{"compound": "Al (aluminium)", "space_group": "Fm-3m, no. 225", "system": "random distribution of Zr on the Al sublattice, 12.0 defects per 100 lattice sites", "method": "PBEsol", "typical nearest-neighbour Zr–Zr separation [Å]": 3.04, "typical separation of Zr from its nearest Al neighbour [Å]": 2.83, "typical nearest-neighbour Al–Al separation [Å]": 2.80}